At the GGA-PBEsol level, SrScAgSSe2 (Cmcm) shows a reciprocal of the direction-averaged inverse hole effective mass of 0.366 mₑ, a Voigt–Reuss–Hill shear modulus of 32.31 GPa, a polycrystalline Young's modulus (Hill) of 81.99 GPa, a highest zone-center phonon frequency of the computed cell of 287.8 cm-1, a VRH Poisson's ratio of 0.269 and a longitudinal acoustic velocity (polycrystalline average) of 4.356 km s⁻¹. According to GGA-PBEsol, Sr2OPo (P4/nmm) has a reciprocal of the direction-averaged inverse hole effective mass of 0.503 mₑ, a Voigt–Reuss–Hill shear modulus of 21.07 GPa, a polycrystalline Young's modulus (Hill) of 54.58 GPa, an elastic constant C11 of 74.44 GPa and an elastic constant C12 of 57.38 GPa. At the HSE level, GaB4P4Sb (I-4) shows a reciprocal of the direction-averaged inverse hole effective mass of 0.347 mₑ. At the r2SCAN+D3(BJ) level, a 2D slab of Te2Se (P63mc) (2 layers thick) shows a reciprocal of the direction-averaged inverse hole effective mass of 1.150 mₑ. According to MS2, Sn5SiN8 (Pm) (remark: doubtful) has a reciprocal of the direction-averaged inverse hole effective mass of 1.645 mₑ. At the r²SCAN level, GaAlBAs3 (Imm2) shows a reciprocal of the direction-averaged inverse hole effective mass of 0.199 mₑ. At the r²SCAN level, Sc2AlN3 (I4/mmm) shows a reciprocal of the direction-averaged inverse hole effective mass of 0.357 mₑ, a Voigt–Reuss–Hill shear modulus of 170.5 GPa, a polycrystalline Young's modulus (Hill) of 406.0 GPa, an elastic constant C11 of 455.1 GPa, an elastic constant C12 of 56.72 GPa and an elastic constant C13 of 134.9 GPa. At the HSE level, Mg2GaPN4 (Pmn21) (remark: doubtful) shows a reciprocal of the direction-averaged inverse hole effective mass of 1.506 mₑ. At the r2SCAN+D4 level, SrCaZnAs2 (Cmc21) shows a reciprocal of the direction-averaged inverse hole effective mass of 0.282 mₑ. At the SCAN level, RbK3Na2Li2Te4 (Fmm2) (remark: doubtful) shows a reciprocal of the direction-averaged inverse hole effective mass of 0.778 mₑ. According to rev-vdW-DF2, Hf2PtSe4TeS (Cm) (remark: doubtful: the gap is so narrow that the bands may be inverted) has a reciprocal of the direction-averaged inverse hole effective mass of 0.209 mₑ. According to LDA, half-Heusler ZrPdGe has a reciprocal of the direction-averaged inverse hole effective mass of 0.520 mₑ.